Compound, Symmetry, Theory, Result
CaGeSeO6, P312, DFT-LDA, shear modulus (Hill average) 69.43 GPa; Young's modulus (Hill average) 176.8 GPa; elastic constant C11 304.7 GPa; elastic constant C12 122.3 GPa; elastic constant C13 64.17 GPa
Ba4Si3O10, "I4/mmm, No. 139", GGA-PBEsol, shear modulus (Hill average) 70.63 GPa; Young's modulus (Hill average) 180.6 GPa; elastic constant C11 217.9 GPa; elastic constant C12 117.8 GPa; elastic constant C13 92.01 GPa
CoSrSi, "P4/nmm, No. 129", PET-OMat-S (machine-learned potential), shear modulus (Hill average) 17.26 GPa; Young's modulus (Hill average) 40.20 GPa; elastic constant C11 111.0 GPa; elastic constant C12 13.80 GPa; elastic constant C13 2.16 GPa; elastic constant C33 11.20 GPa
GaPtNb, "F-43m, No. 216", GGA-PBEsol, shear modulus (Hill average) 72.05 GPa; Young's modulus (Hill average) 191.2 GPa; elastic constant C11 250.9 GPa; elastic constant C12 150.8 GPa; elastic constant C44 91.97 GPa
AgYGaSn, Pmmm, MACE-MPA-0 (machine-learned potential), shear modulus (Hill average) 33.94 GPa; Young's modulus (Hill average) 86.69 GPa; Poisson's ratio (Hill average) 0.277; longitudinal speed of sound in a polycrystal 3.899 km/s; transverse speed of sound in a polycrystal 2.165 km/s; elastic Debye temperature 255.9 K
Hg4MgSe3Te2, "R3m, No. 160", PET-MAD-S 1.6 (machine-learned potential), shear modulus (Hill average) 13.17 GPa; Young's modulus (Hill average) 35.81 GPa; elastic constant C11 65.24 GPa; elastic constant C12 33.58 GPa; elastic constant C13 28.41 GPa; elastic constant C33 71.13 GPa
Al3LaMg4, "P4/mmm, No. 123", PET-MAD-S 1.6 (machine-learned potential), shear modulus (Hill average) 26.53 GPa; Young's modulus (Hill average) 67.60 GPa; elastic constant C11 78.27 GPa; elastic constant C12 34.38 GPa; elastic constant C13 37.11 GPa; elastic constant C33 75.20 GPa
Ge4S2SeTe, "Cm, No. 8", PET-OMAD-S (machine-learned potential), shear modulus (Hill average) 25.27 GPa; Young's modulus (Hill average) 63.06 GPa; Poisson's ratio (Hill average) 0.248; longitudinal speed of sound in a polycrystal 3.782 km/s; transverse speed of sound in a polycrystal 2.190 km/s; elastic Debye temperature 257.8 K